Computed values

According to r²SCAN+rVV10, Rb1 Te2 Y1 (P6_3/mmc) has a ΔE_f of -1.66 eV/atom.

According to DFT (r2SCAN), B2 Ce3 N4 (Immm) has a ΔE_f of -1.55 eV/atom.

According to DFT-PBEsol, As2 Mg2 Sr1 (I4/mmm) has a ΔE_f of -0.85 eV/atom.

According to r²SCAN+rVV10, Li2AlTeI3 (Cm) has a ΔE_f of -1.01 eV/atom.

At the DFT (r2SCAN) level, B2 NbRu (Pm-3m) shows a ΔE_f of -0.21 eV/atom.

At the hybrid DFT (HSE06) level, mercury indium selenide (I-4) shows a ΔE_f of -0.58 eV/atom.

According to r²SCAN+rVV10, Ca1 La1 N2 Na1 (P3m1) has a ΔE_f of -0.90 eV/atom.

At the DFT (r2SCAN) level, Th2Au (I4/mcm) shows a ΔE_f of -0.46 eV/atom.

At the DFT (r2SCAN) level, Bi2 Ge3 O9 (P6_3/m) shows a ΔE_f of -1.65 eV/atom.

According to DFT (r2SCAN), Sc1 Si6 Th3 (P6/mmm) has a ΔE_f of -0.58 eV/atom.

At the DFT (r2SCAN) level, In2 Ni1 Y1 (Cmcm) shows a ΔE_f of -0.54 eV/atom.

At the DFT (r2SCAN) level, Na3Pd4P (P4/mmm) shows a ΔE_f of -0.18 eV/atom.

At the r²SCAN+rVV10 level, Sb1 Sr1 Tl1 (Pnma) shows a ΔE_f of -0.75 eV/atom.

At the DFT (r2SCAN) level, ZrH (P4/nmm) shows a ΔE_f of -0.40 eV/atom.

At the DFT (r2SCAN) level, TlGaSe2 (I4/mcm) shows a ΔE_f of -0.68 eV/atom.

According to DFT-PBEsol, Ti3SnC (Pm-3m) has a ΔE_f of -0.66 eV/atom.

At the DFT (r2SCAN) level, chromium phosphide (Pnma) shows a ΔE_f of -0.57 eV/atom. In the lab, it shows a formation enthalpy of -106.7 kJ/mol (298 K).

According to r²SCAN+rVV10, rutile ZnF2 (P42/mnm) has a ΔE_f of -2.62 eV/atom. In experiments on it, the formation enthalpy is -764.4 kJ/mol, or -2.641 eV/atom (298 K, fluorine bomb calorimetry).

At the DFT (r2SCAN) level, Ba1 O6 Si2 Zn1 (C2/c) shows a ΔE_f of -2.82 eV/atom.

According to r²SCAN+rVV10, Na1 Nb1 O2 (P-6m2) has a ΔE_f of -2.50 eV/atom.

According to DFT (r2SCAN), Au1 Cs1 Rb1 (Cmcm) has a ΔE_f of -0.22 eV/atom.

At the r²SCAN+rVV10 level, K1 Li1 Te1 (P-6m2) shows a ΔE_f of -1.19 eV/atom.

At the r²SCAN+rVV10 level, H4 Li2 Mg1 (Pbam) shows a ΔE_f of -0.37 eV/atom.

At the DFT (r2SCAN) level, Nb1 W1 (Imma) shows a ΔE_f of -0.05 eV/atom.